Computed values

Q: What does LDA give for ordered GaTe<sub>0.25</sub>Se<sub>0.75</sub> in P3m1, no. 156?
A: The theoretical widest band gap in the vicinity of the Fermi level is 0.231 eV and the theoretical E<sub>gap</sub> (HOMO-LUMO) is 0.231 eV.

Q: What does PBEsol give for the (001) surface plane of rhodium telluride Rh<sub>3</sub>Te<sub>4</sub> in C2/m, no. 12 (t<sub>film</sub> = 5.9 Å)?
A: The γ<sub>surf</sub> is 1.23 J m⁻².